| crystal | space group | system | observed | method | result |
|---|---|---|---|---|---|
| magnesium orthosilicate | Cmc2_1 | (001) biaxial strain, ε∥ = +2.4%, ε⊥ = 0 | unstrained Mg2SiO4 (forsterite): refractive index = 1.67 (at 589 nm, single value for birefringent crystal) | DFT (PBEsol) | lowest optical phonon at the zone centre (negative if imaginary) 89.00 cm⁻¹; mean electronic relative permittivity 3.375; long-wavelength refractive index (mean over directions) 1.837 |
| RbIF2 | P6_3/mmc | at the lattice parameters of CsIF2 | - | PBEsol+D3(BJ) | computed smallest direct gap 2.010 eV |